Computed values

Within DFT (PBEsol), a (110)-oriented surface of TiIn (No. 123) (6.3 Å thick film) is found to have a surface energy of 1.44 J/m2. MnCoPd2 (No. 47) was studied in DFT (PBE) (remark: without LO-TO splitting), where its top optical phonon equals 220 cm-1. The point defect Hf_Zr in rock-salt ZrN (substitution level 1/16) was studied in DFT-LDA, where its density of states within about 0.4 eV of the Fermi level equals 0.320 states/eV per atom. As measured, Ni3Fe (Pm-3m) has an ordered moment of 2.97 μB (Cu3Au type (L1_2), for Fe, 298 K, neutron diffraction and magnetization). awaruite (Ni3Fe) was studied in DFT (PBE), where its density of states within about 0.4 eV of the Fermi level equals 0.876 states/eV per atom, its spin polarisation near the Fermi level equals -59.61 % and its largest spin moment on one atom equals 2.912 μB. A (010)-oriented surface of MgZnO2 (No. 8) (4.9 Å thick film) was studied in DFT-LDA, where its electron affinity equals 3.74 eV. Within PBE0@PBE, a sheet of In2SeS (R3m) (3 layers) is found to have a calculated band gap of 2.09 eV. Within r2SCAN meta-GGA, a (110)-oriented surface of Ta5As4 (No. 87) (6.9 Å thick film) is found to have a work function of 3.93 eV. A (100)-oriented surface of beta-AlGaO3 (5.9 Å thick film) was studied in DFT (PBEsol) (remark: doubtful: it includes the strain energy of another functional's geometry), where its surface energy equals 0.75 J/m2. A sheet of YBiTe3 (R3m) (2 layers) was studied in PBE+D3(BJ), where its cleavage energy equals 0.57 J/m2. A (100)-oriented surface of BaSrHfZrO6 (No. 82) (5.9 Å thick film) was studied in DFT (PBEsol) (remark: doubtful: it includes the strain energy of another functional's geometry), where its surface energy equals 1.07 J/m2. In the lab, Ag (Fm-3m) shows a work function of 4.3 eV (bulk). Within DFT (PBEsol), a (10-10)-oriented surface of hexagonal close-packed Ag (12.4 Å thick film) is found to have a work function of 4.54 eV. Co3Ir (No. 221) was studied in DFT-LDA, where its density of states within about 0.4 eV of the Fermi level equals 1.518 states/eV per atom, its spin polarisation near the Fermi level equals -7.49 % and its largest spin moment on one atom equals 1.176 μB. The (100) surface of Ta3B2 (P4/mbm) (9.3 Å film) was studied in r2SCAN meta-GGA, where its work function equals 4.17 eV. Within DFT (PBE), Fe2Co3Pt3 (No. 115) is found to have a density of states within about 0.4 eV of the Fermi level of 0.879 states/eV per atom, a spin polarisation near the Fermi level of -43.88 % and a largest spin moment on one atom of 2.959 μB. The point defect Mn_Ti in TiTaO4 (No. 109) (substitution level 1/6) was studied in DFT (PBE), where its lattice constant a equals 6.731 Å, its lattice constant c equals 6.107 Å, its mean distance from the doped site to its 6 nearest neighbours equals 2.134 Å and its change in volume per atom equals 0.436 %. Within DFT (PBE), a neutral Zn vacancy (site 1 of 2) in MgZn5O6 (P31m) (36-atom cell) is found to have a mean outward shift of the defect site's first shell of neighbours of 0.222 Å and a largest shift of a host atom of 0.244 Å.